Simulation summary

Compound & System & Functional & Remark & ε(+2/+1) − E_VBM, a-HfO2 [eV] \\
\hline
O vacancy whose neighbors include 2 N in place of 2 O, near the interface of a-HfO2 on a-SiO2 & 0.3 Å deep in a-HfO2, measured from interface 1 & TASK & one site in one model; a metastable level in HSE06; involves a charge at which two N have bonded as N2 or its anion; includes a wider rearrangement of the stack; its depth differs with its charge; the same calculation in HSE06 missed its lab check & 1.82 \\